Calculated properties

According to mBEEF, monoclinic Rb2CaZn2S4 (C2/m) has a direction-averaged hole mass mh (harmonic mean) of 1.164 mₑ.
At the HISS+SOC level, the point defect He_i^0 in trigonal RbGeO6I (P312) (27-atom cell) shows a theoretical largest energy gap near the Fermi level of 5.802 eV and a theoretical electronic gap between occupied and empty levels of 5.802 eV.